DFT results

formula & space group & system & method & remark & result \\
\hline
R3m InGaZnO$_{4}$ with F substituted for 1.56% of the O atoms (7.7×10²⁰ cm⁻³) & - & crystal with Ga and Zn in separate layers, periodic array of neutral dopants, site beside 1 Ga and 3 Zn, at the undoped r2SCAN lattice, site symmetry 3m & r²SCAN & not checked against measurements; another form is close in energy, and other methods may prefer it & mean NN distance d$_{NN}$ of F 2.195 Å; minimum nearest-neighbor bond length d$_{min}$ of F 2.117 Å; length of the longest bond between fluorine and its nearest neighbours 2.429 Å; distance of F from the ideal lattice position 0.24 Å; average nearest-neighbor distance of the replaced atom in the undoped crystal 1.988 Å; average linear lattice strain if the cell were allowed to relax 0.171 % \\
interstitial vanadium inside the layer in free-standing monolayer 2H-WS2 & - & - & HSE06 & the same atoms are lower as another defect; such sites, shapes and spins missed their lab check & total spin magnetization for charge state +1 2 μB; separation between the V atom and its closest neighbour, S, for q = +1 2.20 Å; Bader charge of the V atom in charge state +1 1.26 e; total spin magnetization for charge state 0 1 μB; separation between the V atom and its closest neighbour, W, for q = 0 2.18 Å; Bader charge of the V atom in charge state 0 1.21 e \\
MoCl adsorbed on the Mo(110) surface precovered with 5.3 × 10^14 C atoms/cm² & - & in-plane cell area 1.12 nm² & rev-vdW-DF2 & this method missed its lab check on clean surfaces; the surface itself rearranges; the layer rearranges into a higher form than its reference, and a lower one may exist; the layer has a lower arrangement that the search missed & formation energy E$_{f}$ with respect to solid molybdenum and gaseous HCl and H$_{2}$ -1.87 eV; change in adsorption energy relative to the clean surface (positive = weaker binding) -1.14 eV \\
gas-phase dissociative electron attachment e⁻ + PdCp(OH) → PdCp⁻ (rearranged) + OH & - & - & PBE0-D3(BJ)//ωB97X-D3(BJ) & not checked against measurements; a ground state's spin is unsure & 0 K thermochemical threshold energy 1.41 eV \\
Co(0001) with 1.2 Cl per nm² on its terrace & - & etch step *Co + *Cl → CoCl(g) (the Co is an adatom, and takes Cl from the terrace), 0.84 nm² cell & r2SCAN+rVV10 & not checked against measurements; the open-shell product is less sure & overall activation energy with desorption included, taken as the largest climb from any state to a later one 3.92 eV \\
the reaction CNH2* → CNH* + H* on Si-terminated C49-TiSi2(021) (axes a < c < b) & - & - & rev-vdW-DF2 & - & stretched N-H bond length in the TS geometry (bond breaking) 1.56 Å; rigid-slab imaginary frequency at the first-order saddle point, given as a positive number 747 cm⁻¹; Q$_{ads}$^TS (Bader, net) -1.49 e; ZPVE correction to the forward barrier height -0.23 eV \\
hexagonal La2O3 & P-3m1 & P on O's site, on the 2d site with 4 La + 3 O neighbours at a mean 2.60 Å & DD-RSH-CAM & - & r$_{min}$(P–O), charge state q = +5 1.58 Å; P off-site displacement, q = +5 0.75 Å; r$_{min}$(P–La), charge state q = -1 2.68 Å; P off-site displacement, q = -1 0.46 Å \\
amorphous SiO2 with 4.1 OH per nm² & - & RuO4 adsorbed on a full inhibitor layer of pivalic acid (bound by tBuCOOH + OH* → C5H9O2* + H2O; 2.8 per nm²), less one molecule per cell,, 1.45 nm² cell & r2SCAN+rVV10 & not checked against measurements; one patch of a glass that a learned potential made; the slab has a lower form & molecular adsorption energy (negative if bound) -0.56 eV \\
Ir(111), with a quarter layer of O in fcc hollows (2×2) & - & surface Ir atom (bonded to 9 Ir, and to F of the adsorbate; 1.3 Å below the adsorbate-free surface's top heavy atom) beside reacted HF (split into F (on Ir) and H (on O)), coverage 0.98 per nm² & PBEsol ΔSCF on r2SCAN+rVV10 geometries & its lab check passed, but had no case like this; other products may be lower & Ir 4f7/2 binding energy (referenced to the Fermi level, calibrated to one measured line) 60.73 eV; iridium 4f7/2 core-electron binding energy shift (ΔCEBE) from the same level in the substrate -0.08 eV \\
gas-phase reaction InH3 → InH2 + H & - & - & CCSD(T)//PBE0-D3(BJ) & not checked against measurements & BDE_298 301.3 kJ/mol \\
In$_{2}$O$_{3}$ (amorphous) & - & O atom (bonded to 4 In; 3.00 Å from the defect) at interstitial H (charge -1; as H on metal; nearest metals In at 1.8 Å, In at 1.9 Å, In at 2.8 Å, In at 2.9 Å and In at 3.5 Å) & r²SCAN & not checked against measurements; a learned potential made the glass; usually not the lowest form at this charge; without the cell's charged background, about 0.2 eV higher per unit of positive charge; with the core hole its sign may differ & initial-state O 1s core-level shift (CLS) from the mean O binding energy in the defect-free film -0.12 eV; initial-state oxygen 1s core-electron binding energy minus that of the same atom without the defect -0.19 eV \\
a-InGaZnO (In:Ga:Zn = 1:1:4) & - & O atom (of those within 4 Å) whose 1s level changes most at an O vacancy (charge +2) & r2SCAN ΔSCF & not checked against measurements; a learned potential made the glass; without the cell's charged background, about 0.2 eV higher per unit of positive charge; some sites include a lasting rearrangement of the glass & site-averaged O 1s CLS (16 sites, site BE minus mean O BE in the defect-free film) 0.36 eV; O 1s chemical shift with respect to the average O 1s binding energy in the defect-free film, lowest of 16 sites -0.69 eV; O 1s core-level binding energy shift relative to the O average in the defect-free film (maximum over 16 sites) 1.28 eV; O 1s core-level shift (CLS) averaged over the 4 sites with 1 In, 1 Ga and 1 Zn as bonded neighbours, referenced to the mean O binding energy in the defect-free film 0.32 eV; site-averaged O 1s CLS in 4-fold zinc coordination (3 sites, site BE minus mean O BE in the defect-free film) 0.46 eV \\